DFT results

At the r2SCAN meta-GGA level, Mg5Pt2 (Ibam) shows a reflectance (λ = 450 nm) of 61 %, a reflectance (λ = 550 nm) of 69 %, a reflectance (λ = 633 nm) of 75 % and a reflectance (λ = 650 nm) of 76 %.

At the r2SCAN meta-GGA level, Y2RhSn (P2_1/m) shows a reflectance (λ = 450 nm) of 43 %, a reflectance (λ = 550 nm) of 49 %, a reflectance (λ = 633 nm) of 54 % and a reflectance (λ = 650 nm) of 55 %.

According to r2SCAN meta-GGA, YCo3 (R-3m) has a reflectance (λ = 450 nm) of 59 %, a reflectance (λ = 550 nm) of 58 %, a reflectance (λ = 633 nm) of 59 % and a reflectance (λ = 650 nm) of 59 %.

According to r2SCAN meta-GGA, Ti2Ta2Ir (I4/mmm) has a reflectance (λ = 450 nm) of 50 %, a reflectance (λ = 550 nm) of 56 %, a reflectance (λ = 633 nm) of 62 % and a reflectance (λ = 650 nm) of 64 %.

At the r2SCAN meta-GGA level, CrCo5Al4 (P4/mmm) shows a reflectance (λ = 450 nm) of 48 %, a reflectance (λ = 550 nm) of 48 %, a reflectance (λ = 633 nm) of 48 % and a reflectance (λ = 650 nm) of 48 %.

At the r2SCAN meta-GGA level, Ti2NbIr (Fm-3m) shows a reflectance (λ = 450 nm) of 63 %, a reflectance (λ = 550 nm) of 58 %, a reflectance (λ = 633 nm) of 54 % and a reflectance (λ = 650 nm) of 54 %.

According to r2SCAN meta-GGA, Mg4GaGe3 (Pmm2) has a reflectance (λ = 450 nm) of 58 %, a reflectance (λ = 550 nm) of 48 %, a reflectance (λ = 633 nm) of 48 % and a reflectance (λ = 650 nm) of 47 %.

At the r2SCAN meta-GGA level, Nb2Co2Al (P4/mbm) shows a reflectance (λ = 450 nm) of 60 %, a reflectance (λ = 550 nm) of 59 %, a reflectance (λ = 633 nm) of 60 % and a reflectance (λ = 650 nm) of 60 %.

According to r2SCAN meta-GGA, Ca2MgAu3Al4 (P-4m2) has a reflectance (λ = 450 nm) of 45 %, a reflectance (λ = 550 nm) of 58 %, a reflectance (λ = 633 nm) of 69 % and a reflectance (λ = 650 nm) of 70 %.

At the r2SCAN meta-GGA level, SrMg5In7 (Imm2) shows a reflectance (λ = 450 nm) of 79 %, a reflectance (λ = 550 nm) of 77 %, a reflectance (λ = 633 nm) of 75 % and a reflectance (λ = 650 nm) of 74 %.

At the r2SCAN meta-GGA level, Ta2CN (P4/mmm) shows a reflectance (λ = 450 nm) of 71 %, a reflectance (λ = 550 nm) of 86 %, a reflectance (λ = 633 nm) of 87 % and a reflectance (λ = 650 nm) of 88 %.

According to r2SCAN meta-GGA, Sr3GaAlGe2 (Imm2) has a reflectance (λ = 450 nm) of 46 %, a reflectance (λ = 550 nm) of 44 %, a reflectance (λ = 633 nm) of 42 % and a reflectance (λ = 650 nm) of 42 %.

At the r2SCAN meta-GGA level, Sc4AuAsSe2 (P2/m) shows a reflectance (λ = 450 nm) of 33 %, a reflectance (λ = 550 nm) of 35 %, a reflectance (λ = 633 nm) of 39 % and a reflectance (λ = 650 nm) of 38 %.

According to r2SCAN meta-GGA, Y4Si7 (Pmm2) has a reflectance (λ = 450 nm) of 53 %, a reflectance (λ = 550 nm) of 53 %, a reflectance (λ = 633 nm) of 57 % and a reflectance (λ = 650 nm) of 57 %.

At the r2SCAN meta-GGA level, SrMg3Al (P2_1/m) shows a reflectance (λ = 450 nm) of 72 %, a reflectance (λ = 550 nm) of 70 %, a reflectance (λ = 633 nm) of 69 % and a reflectance (λ = 650 nm) of 68 %.

According to r2SCAN meta-GGA, LiEu2Ge3 (Pnnm) has a reflectance (λ = 450 nm) of 40 %, a reflectance (λ = 550 nm) of 40 %, a reflectance (λ = 633 nm) of 39 % and a reflectance (λ = 650 nm) of 39 %.

According to r2SCAN meta-GGA, SrSn3 (P4mm) has a reflectance (λ = 450 nm) of 68 %, a reflectance (λ = 550 nm) of 65 %, a reflectance (λ = 633 nm) of 64 % and a reflectance (λ = 650 nm) of 66 %.

According to r2SCAN meta-GGA, Zr2TiZn5 (I4/mmm) has a reflectance (λ = 450 nm) of 51 %, a reflectance (λ = 550 nm) of 52 %, a reflectance (λ = 633 nm) of 56 % and a reflectance (λ = 650 nm) of 57 %.

At the r2SCAN meta-GGA level, Fe2Pd2Pt (Immm) shows a reflectance (λ = 450 nm) of 62 %, a reflectance (λ = 550 nm) of 61 %, a reflectance (λ = 633 nm) of 57 % and a reflectance (λ = 650 nm) of 57 %.

According to r2SCAN meta-GGA, Fe8As (I4/mmm) has a reflectance (λ = 450 nm) of 52 %, a reflectance (λ = 550 nm) of 56 %, a reflectance (λ = 633 nm) of 59 % and a reflectance (λ = 650 nm) of 59 %.

At the r2SCAN meta-GGA level, Mg3PdPt2In3 (P-62m) shows a reflectance (λ = 450 nm) of 53 %, a reflectance (λ = 550 nm) of 74 %, a reflectance (λ = 633 nm) of 76 % and a reflectance (λ = 650 nm) of 76 %.

At the r2SCAN meta-GGA level, Hf2TaAl (P4/mmm) shows a reflectance (λ = 450 nm) of 52 %, a reflectance (λ = 550 nm) of 47 %, a reflectance (λ = 633 nm) of 47 % and a reflectance (λ = 650 nm) of 48 %.

At the r2SCAN meta-GGA level, Rh3SnB (I4/mcm) shows a reflectance (λ = 450 nm) of 46 %, a reflectance (λ = 550 nm) of 50 %, a reflectance (λ = 633 nm) of 54 % and a reflectance (λ = 650 nm) of 55 %.

At the r2SCAN+rVV10 level, TaMo2Se6 (C2/m) shows a reflectance (λ = 450 nm) of 36 %, a reflectance (λ = 550 nm) of 35 %, a reflectance (λ = 633 nm) of 35 % and a reflectance (λ = 650 nm) of 36 %.

According to r2SCAN meta-GGA, Y6SnS5 (C2/m) has a reflectance (λ = 450 nm) of 32 %, a reflectance (λ = 550 nm) of 30 %, a reflectance (λ = 633 nm) of 27 % and a reflectance (λ = 650 nm) of 27 %.

According to r2SCAN meta-GGA, Hf2TiNi2 (Immm) has a reflectance (λ = 450 nm) of 53 %, a reflectance (λ = 550 nm) of 58 %, a reflectance (λ = 633 nm) of 62 % and a reflectance (λ = 650 nm) of 61 %.

According to r2SCAN+rVV10, In3GaBi (P21/m) has a reflectance (λ = 450 nm) of 79 %, a reflectance (λ = 550 nm) of 78 %, a reflectance (λ = 633 nm) of 77 % and a reflectance (λ = 650 nm) of 77 %.

At the r2SCAN meta-GGA level, Fe2Al3 (I4/mmm) shows a reflectance (λ = 450 nm) of 40 %, a reflectance (λ = 550 nm) of 44 %, a reflectance (λ = 633 nm) of 45 % and a reflectance (λ = 650 nm) of 45 %.

At the r2SCAN meta-GGA level, Y2MgSn (P4/mmm) shows a reflectance (λ = 450 nm) of 49 %, a reflectance (λ = 550 nm) of 47 %, a reflectance (λ = 633 nm) of 47 % and a reflectance (λ = 650 nm) of 48 %.

According to r2SCAN meta-GGA, CrNi7 (P-6m2) has a reflectance (λ = 450 nm) of 57 %, a reflectance (λ = 550 nm) of 65 %, a reflectance (λ = 633 nm) of 68 % and a reflectance (λ = 650 nm) of 69 %.

At the r2SCAN meta-GGA level, La3Cu2Au4 (C2/m) shows a reflectance (λ = 450 nm) of 44 %, a reflectance (λ = 550 nm) of 46 %, a reflectance (λ = 633 nm) of 71 % and a reflectance (λ = 650 nm) of 73 %.

At the r2SCAN meta-GGA level, HfNbMn2 (P4/mmm) shows a reflectance (λ = 450 nm) of 63 %, a reflectance (λ = 550 nm) of 65 %, a reflectance (λ = 633 nm) of 62 % and a reflectance (λ = 650 nm) of 61 %.